Simulation summary

the reaction Zr(cyclo[CCHCHCHCH])(CH3)2(Cp)* → Zr(CH3)2(Cp)* + cyclo[CCHCHCHCH]* on Al-terminated D023-ZrAl3(110) | RPBE//rev-vdW-DF2 (remark: no saddle was found on the path) | maximum energy along the proposed reaction path, relative to the adsorbed reactant: 0.56 eV
the reaction SiBr3I* → SiBr3* + I* on Si/Ti-terminated C54-TiSi2(131) (axes a < b < c) | r2SCAN+rVV10//rev-vdW-DF2 (remark: the same calculation in rev-vdW-DF2 missed its lab check; an adsorbate has partly split; it probably has a faster way to split; no saddle, as the path falls straight to the products; the top lies below the separated reactants or products) | maximum energy along the proposed reaction path, relative to the adsorbed reactant: -0.04 eV
Br-loss step SiBr2* → SiBr* + Br* on the ScSi(010) slab (Sc/Si-terminated, bulk cell edges c < a < b) | RPBE//rev-vdW-DF2 (remark: no saddle was found on the path) | maximum energy along the proposed reaction path, relative to the adsorbed reactant: 0.00 eV | apparent activation energy along the proposed path, relative to the reactant in the gas phase: -2.55 eV
RuO3* dissociation to RuO2* + O* on the RuAl(110) surface exposing both Al and Ru | RPBE//rev-vdW-DF2 (remark: the barrier may be far too high, as the top wasn't joined to the reactant; no saddle, as the path falls straight to the products) | maximum energy along the proposed reaction path, relative to the adsorbed reactant: 0.61 eV | apparent activation energy along the proposed path, relative to the reactant in the gas phase: -3.29 eV
reaction MoO2(acac)2* → MoO2(acac)* + acac* on Mo(111), acac: acetylacetonate | RPBE//rev-vdW-DF2 (remark: no saddle, as the path falls straight to the products) | maximum energy along the proposed reaction path, relative to the adsorbed reactant: 0.15 eV
elementary step *SiCl3N(CH3)2 → *SiCl2N(CH3)2 + *Cl on tetragonal-phase MoSi2(110) with mixed Mo/Si termination | RPBE//rev-vdW-DF2 (remark: no saddle was found on the path; the reactant is unbound in this method, so this means little) | maximum energy along the proposed reaction path, relative to the adsorbed reactant: 0.00 eV
decomposition of adsorbed TaCl5 to adsorbed TaCl4 and adsorbed Cl on aluminum-terminated Al3Ta(110) with 17.2 preadsorbed aluminum atoms per square nanometer, slab cell with a surface area of 1.4 nm² | rev-vdW-DF2 (remark: this method missed its lab check on clean surfaces' barriers; an adsorbed state may be short-lived; no saddle was found on the path) | maximum energy along the proposed reaction path, relative to the adsorbed reactant: 0.16 eV
surface Co(CO)2 splitting into Co(CO) and CO, all adsorbed, on Al/Co-terminated CoAl(110) precovered with 5.5 AlCl per nm², slab cell with a surface area of 0.91 nm² | r2SCAN+rVV10//rev-vdW-DF2 (remark: the same calculation in rev-vdW-DF2 missed its lab check on clean surfaces' barriers; the layer rearranges into a higher form than its reference, and a lower one may exist; no saddle, as the path falls straight to the products; the slab's lower magnetic state isn't used; the top lies below the separated reactants or products) | maximum energy along the proposed reaction path, relative to the adsorbed reactant: -0.07 eV
decomposition of surface-bound RhCl3 to surface-bound RhCl2 and Cl on Rh(111) with 5.0 coadsorbed C2H5 per nm², slab cell with a surface area of 1.01 nm² | rev-vdW-DF2 (remark: this method missed its lab check on clean surfaces' barriers; an adsorbed state may be short-lived; it may split as it lands; no saddle, and the path may rise further) | maximum energy along the proposed reaction path, relative to the adsorbed reactant: 0.23 eV
reaction Hf(HN(CH3)2)(N(CH3)2)CpN* → Hf(N(CH3)2)CpN* + HN(CH3)2* on Hf/N-terminated HfN(100) | optB88-vdW//rev-vdW-DF2 (remark: the same calculation in rev-vdW-DF2 missed its lab check; the barrier may be far too high, as the path may not begin at the reactant's lowest pose; no saddle, as the path falls straight to the products) | maximum energy along the proposed reaction path, relative to the adsorbed reactant: 0.81 eV
reaction TaCl5* → TaCl4* + Cl* on Si-terminated TaSi2(10-12) precovered with 3.9 N(CH3)2 per nm², slab cell with a surface area of 1.53 nm² | r2SCAN+rVV10//rev-vdW-DF2 (remark: the same calculation in rev-vdW-DF2 missed its lab check on clean surfaces' barriers; the layer rearranges into a higher form than its reference, and a lower one may exist; the barrier may be far too high, as the top wasn't joined to the reactant; no saddle, as the path falls straight to the products) | maximum energy along the proposed reaction path, relative to the adsorbed reactant: 1.10 eV | apparent activation energy along the proposed path, relative to the reactant in the gas phase: 0.40 eV
reaction Ni(Me-amd)2* → Ni(Me-amd)* + Me-amd* on Al/Ni-terminated NiAl(110) precovered with 12.2 Al per nm², 1.64 nm² cell, Me-amd: N,N'-dimethylacetamidinate | optB88-vdW//rev-vdW-DF2 (remark: the same calculation in rev-vdW-DF2 missed its lab check on clean surfaces' barriers; the surface itself rearranges; an adsorbed state may be short-lived; the barrier may be far too high, as the top wasn't joined to the reactant; no saddle, as the path falls straight to the products; further bonds break past the saddle) | maximum energy along the proposed reaction path, relative to the adsorbed reactant: 0.79 eV